First-principles data

disilicon dinitride oxide (Si$_2$N$_2$O) in Cmc2$_1$, (Al$_{\mathrm{Si}}$ + Al$_{\mathrm{Si}}$) complex, charge -1, spin 1/2, about C1 symmetry, nucleus: N with 1 Si at 1.73 Å and 2 Al at 1.87 to 1.88 Å, with the most spin by HSE06 → nitrogen-14 hyperfine interaction tensor eigenvalue closest to zero -15.6 MHz, intermediate-magnitude principal value of the ¹⁴N hyperfine tensor -15.7 MHz, largest-magnitude principal value of the ¹⁴N hyperfine tensor 99.6 MHz, core polarisation term of the ¹⁴N isotropic HFCC -37.7 MHz
monoclinic hafnium dioxide in P2$_1$/c, point defect N$_{\mathrm{O}}$, 3-fold O site, q = +4, 1 unpaired electron, N displaced off the site like an interstitial adjacent to a vacancy, without free-carrier scattering, 1e20 cm⁻³ by HSE06 (partly with r2SCAN force constants) + T-matrix and Boltzmann transport (remark: the same calculation in r2SCAN missed its lab check on dopants that give free carriers; leaves out scattering by the defect's spin or reorientation; the host's anharmonic force constants fit less well than usual) → average phonon-defect scattering rate at 1.5 THz due to the mass difference only 0.00014 ns⁻¹, average phonon-defect scattering rate at 2 THz due to the mass difference only 0.00043 ns⁻¹, average phonon-defect scattering rate at 3 THz due to the mass difference only 0.0022 ns⁻¹, average phonon-defect scattering rate at 4 THz due to the mass difference only 0.015 ns⁻¹, average phonon-defect scattering rate at 6 THz due to the mass difference only 0.27 ns⁻¹, average phonon-defect scattering rate at 8 THz due to the mass difference only 5.3 ns⁻¹
iridium (Ir) in Fm$\bar{3}$m, atomic oxygen adsorbed on the (111) surface, non-reconstructed (332) vicinal, 12.5 Å terraces separated by close-packed type-B steps with triangular microfacets, O occupying fcc step sites 8.1 Å apart along the step, each binding 2 Ir on the step edge and 1 in the terrace by PBEsol → Δz above the unrelaxed step-edge atoms 1.27 Å, lateral offset from the unrelaxed step edge toward the lower terrace -0.77 Å, shortest oxygen-iridium distance 2.04 Å
bare ZnO(10$\bar{1}$0) in the wurtzite structure, ordered monolayer of the sulfonic acid C6H6O3S (R-SO3H → RSO3* + H*, R = phenyl, H* on a surface anion), 2.98 × 10¹⁴ molecules/cm², 1 per cell by optB88-vdW on rev-vdW-DF2 geometries (remark: this kind of calculation missed its lab check; such changes were mostly too negative) → WF shift vs. uncoated substrate (flat-band vacuum-level step) -0.74 eV
P on In's site near the interface of pseudomorphic In0.5Ga0.5As on InP(001), 6.8 Å into the InP from interface 1, at a site bonded to 4 P by r2SCAN (remark: one site in one model; the same calculation in HSE06 missed its lab check) → effective electron correlation energy, U_eff, of the defect in charge state +1 0.17 eV, effective electron correlation energy, U_eff, of the defect in charge state 0 0.57 eV, effective electron correlation energy, U_eff, of the defect in charge state -1 0.33 eV
hydroxylated β-Ga$_2$O$_3$(010) (5.8 terminal OH/nm², 5.8 bridging OH/nm²), surface O atom (bonded to H and Ga, and to Ti of the adsorbate; 0.3 Å below the adsorbate-free surface's top heavy atom) beside the adsorbed product of the step O-H* + Ti(NMe2)4 → O-Ti(NMe2)3* + HNMe2, surface concentration Γ = 0.73 nm⁻² by r2SCAN+rVV10 (remark: the product may have lower forms) → bond length d(O-H) 0.96 Å, bond length d(O-Ga) 1.90 Å, bond length between surface O and adsorbate Ti 2.10 Å
a-In–Ga–Zn–O with cation ratio In:Ga:Zn = 2:3:1, In atom (bonded to 4 O; to 5 O without the defect; 2.35 Å from the defect) at an O vacancy (charge +2; the missing O was bonded to 2 In and 1 Ga; nearest metals In at 2.1 Å, In at 2.4 Å, Ga at 2.8 Å, Ga at 3.1 Å and Zn at 3.3 Å) by r2SCAN (remark: such values missed their lab check, which had only other elements; a learned potential made the glass; includes a lasting rearrangement of the glass) → ¹¹⁵In nuclear quadrupole coupling constant (C_Q) -386 MHz, electric field gradient asymmetry parameter 0.69
an isolated pair of neutral La and Pb atoms, lowest electronic state found, spin-unrestricted by scalar-relativistic PBE0 (remark: unlike r2SCAN's) → net number of unpaired spins at a separation of 0.7 Å 3
amorphous In-Ga-Zn oxide (In:Ga:Zn = 10:1:1), O atom (bonded to 4 In; 3.20 Å from the defect) at interstitial H (charge -1; as H on metal; nearest metals In at 1.8 Å, Zn at 2.2 Å, In at 2.8 Å, In at 3.2 Å and In at 3.2 Å) by HSE06 on r2SCAN geometries (remark: such values missed their lab check; a learned potential made the glass; usually not the lowest form at this charge; includes a lasting rearrangement of the glass) → ¹⁷O quadrupolar coupling constant C_Q 1.12 MHz
a-In–Ga–Zn–O with cation ratio In:Ga:Zn = 2:1:3, O atom (bonded to 2 In and 2 Zn; 3.39 Å from the defect) at an O vacancy holding one H (charge -1; as H on metal; the missing O was bonded to 2 In, 1 Ga and 1 Zn; nearest metals In at 2.0 Å, In at 2.2 Å, Zn at 2.5 Å, Ga at 3.0 Å and Zn at 3.1 Å) by HSE06 on r2SCAN geometries (remark: such values missed their lab check; a learned potential made the glass; metals trap two of the electrons, and in HSE06 such forms are almost never as stable as charge +1) → ¹⁷O quadrupolar coupling constant C_Q -2.45 MHz
zincblende gallium(III) arsenide in F$\bar{4}$3m, point defect Na$_{\mathrm{Ga}}$, charge -1, spin 1/2, about C3v symmetry, nucleus: Ga with 4 As at 2.44 to 2.45 Å, 5.84 Å from the atom with the most spin, mean of 3 alike by PBEsol on HSE06 geometries (remark: the isotropic part lacks core polarization) → gallium-69 contact hyperfine constant 14.6 MHz, axial hyperfine coupling constant b of ⁶⁹Ga (with A∥ = a + 2b) 3.72 MHz
a-InGaZnO$_4$ (low density, 5.53 g/cc), In atom (neighbours O at 2.07, 2.13, 2.13, 2.14 and 2.20 Å; nearest metal In at 3.21 Å; 2.72 Å from the defect) at an O vacancy with one H 2.6 Å away (charge 0; as H on metal; the missing O was bonded to 4 In; the metals nearest to the vacant site are In at 2.1 Å, In at 2.2 Å, In at 2.6 Å, In at 2.7 Å and Ga at 3.6 Å) by r2SCAN (remark: not checked against measurements; a learned potential made the glass; this method's Ga and In couplings were 30 to 70% too small in two measured radicals; the isotropic part lacks core polarization; this form is never the stable one in HSE06) → isotropic hyperfine interaction with the indium-115 nucleus -16.2 MHz, weakest principal hyperfine coupling to the indium-115 nucleus -15.8 MHz, principal ¹¹⁵In hyperfine coupling constant of intermediate magnitude -16.2 MHz, largest-magnitude eigenvalue of the In-115 hyperfine matrix -16.6 MHz